Calculated properties

Formula; Space group; Case; observed; Theory; Remark; Result
cadmium monosulfide (CdS); P-6m2; -; -; PBE+D3(BJ); doubtful; DOS near E_F (about ±0.2 eV) 0.140 states/eV per atom
RuAl3Cu2; P4mm; at 1.5 GPa; -; SCAN; -; DOS near E_F (about ±0.2 eV) 0.540 states/eV per atom
Pb3GeSi6; R3m; -; -; RPBE; doubtful; DOS near E_F (about ±0.2 eV) 0.125 states/eV per atom
Ag; C2/m; -1.2% biaxial strain in the (001) plane; -; MS2; -; "DOS near E_F (about ±0.2 eV) 0.270 states/eV per atom; Fermi-surface average of v_F 14.03 10⁵ m/s"
Cu3Au-type Pt3Mn; -; -; ordered moment = 3.6 μB (Cu3Au type, for Mn, 77 K, atomically ordered); DFT-PBE; -; "DOS near E_F (about ±0.2 eV) 0.802 states/eV per atom; spin polarisation of the electronic states near the Fermi level 22.36 %; maximum local spin moment 3.773 Bohr magnetons"
BiO2; P42/mnm; -; -; DFT (LDA); -; DOS near E_F (about ±0.2 eV) 0.372 states/eV per atom
WRhCd2; Fm-3m; -; -; DFT-PBEsol; -; "DOS near E_F (about ±0.2 eV) 1.914 states/eV per atom; Fermi-surface average of v_F 1.578 10⁵ m/s"
C15 ZrV2; -; -3.6% biaxial strain parallel to (001); -; DFT (r2SCAN); -; "DOS near E_F (about ±0.2 eV) 1.813 states/eV per atom; strain-induced change in total energy 5.855 meV per atom; half-trace of the in-plane stress tensor (compression negative) -3.637 GPa"
CaPd2As2; I4/mmm; at the lattice parameters of BaPd2As2; -; revPBE; -; DOS near E_F (about ±0.2 eV) 0.456 states/eV per atom
cubic PbMoO3; -; -; -; r2SCAN+rVV10; -; DOS near E_F (about ±0.2 eV) 0.400 states/eV per atom
MoVS4; P-6m2; -; -; DFT (r2SCAN); -; "DOS near E_F (about ±0.2 eV) 0.078 states/eV per atom; spin polarisation of the electronic states near the Fermi level -39.75 %; maximum local spin moment 0.988 Bohr magnetons"
trigonal barium silicide; -; -; -; revPBE; -; "DOS near E_F (about ±0.2 eV) 0.327 states/eV per atom; Fermi-surface average of v_F 5.603 10⁵ m/s"
HfMoN2; P-6m2; -; -; DFT-PBEsol; -; "DOS near E_F (about ±0.2 eV) 0.285 states/eV per atom; Fermi-surface average of v_F 2.371 10⁵ m/s; Voigt–Reuss–Hill shear modulus 196.0 GPa; Hill-averaged Young's modulus 486.9 GPa; single-crystal elastic constant C11 551.4 GPa; single-crystal elastic constant C12 183.3 GPa"
hafnium(III) nitride (HfN); F-43m; -; -; DFT (LDA); -; "DOS near E_F (about ±0.2 eV) 0.310 states/eV per atom; Fermi-surface average of v_F 7.514 10⁵ m/s"
MnCoPt3Ni3; P4mm; -; -; PW91; -; "DOS near E_F (about ±0.2 eV) 1.181 states/eV per atom; spin polarisation of the electronic states near the Fermi level -48.19 %; maximum local spin moment 3.344 Bohr magnetons"
TaNbS3Se; P3m1; -; -; DFT (LDA); -; DOS near E_F (about ±0.2 eV) 0.864 states/eV per atom